Simulation summary

Calculations on Ca2Al3Ge [P-6m2] with PBEsol yield a formation energy of -0.31 eV per atom.

With r2SCAN, we obtain for CsKAg2O4 [C2] a formation energy of -0.74 eV per atom.

Calculations on BeCu2SnTe4 [I-42m] with LDA (remark: doubtful: it includes the strain energy of another functional's geometry) yield a formation energy of -0.11 eV per atom.

Calculations on RbTlSe [R3m] with r2SCAN yield a formation energy of -0.87 eV per atom.

Calculations on NaBe4As3 [P4/mmm] with MACE-MPA-0+D3(BJ) (machine-learned potential) yield a formation energy of -0.16 eV per atom.

With HSE06, we obtain for MgZnP [C2/m] a formation energy of -0.40 eV per atom.

With mBEEF, we obtain for TiPdB [P-3m1] a formation energy of -0.75 eV per atom.

With PBEsol, we obtain for CaNi3Al2 [P6/mmm] a formation energy of -0.48 eV per atom.

Calculations on Zn4SeS3Br4 [P1] with PET-MAD-S 1.6+D3(BJ) (machine-learned potential) yield a formation energy of -0.84 eV per atom.

Calculations on FrIrF6 [R-3] with r2SCAN yield a formation energy of -2.14 eV per atom.

With r2SCAN+SOC, we obtain for Ba2N2I [C2/c] (remark: doubtful: it includes the strain energy of another functional's geometry) a formation energy of -1.24 eV per atom.

Calculations on MgZnAl [Imma] with PET-OMAD-S (machine-learned potential) yield a formation energy of -0.06 eV per atom.

With HSE06, we obtain for AgCuZn2 [P4/mmm] (remark: doubtful: it includes the strain energy of another functional's geometry) a formation energy of -0.08 eV per atom.

Calculations on Li6OTe2 [P-3m1] with r2SCAN+D3(BJ)-ATM yield a formation energy of -1.41 eV per atom.

With HSE06, we obtain for CaScAu2Pb2 [P-3m1] a formation energy of -0.54 eV per atom.

Calculations on Ba2RuH6 [Fm-3m] with revTPSS yield a formation energy of -0.55 eV per atom.